Calculations on the (110) surface of Fe3Co2Ni [P4/mmm, tetragonal] (8.0 Å thick film) with PBEsol yield an E_vac − EF of 4.92 eV.
With r²SCAN, we obtain for the (11-20) surface of ZrTiNbN3 [P3m1, trigonal] (6.2 Å thick film) an E_vac − EF of 2.94 eV.
Calculations on the (11-20) surface of ordered Hf0.5Zr0.5C [R-3m, rhombohedral] (6.6 Å thick film) with PBEsol yield an E_vac − EF of 3.23 eV.
Calculations on the (11-20) surface of Nb4C3 [R3m, rhombohedral] (6.2 Å thick film) with PBE yield an E_vac − EF of 3.69 eV.
Calculations on the (110) surface of Li3In [Fm-3m, cubic] (4.7 Å thick film) with PBEsol yield an E_vac − EF of 2.92 eV.
Calculations on a (001) film of VSi2 (about 10 Å thick) with rVV10 yield an E_vac − EF of 4.32 eV.
With PBEsol, we obtain for a neutral vacant antimony site (Va_Sb) (site 2 of 4) in a sheet of Ge2Sb4Se3Te5 (28 atoms per supercell) (remark: doubtful) an E_vac − EF of 5.64 eV.
With PBE, we obtain for the (11-20) surface of PtCu2 [P-3m1, trigonal] (4.0 Å thick film) an E_vac − EF of 4.83 eV.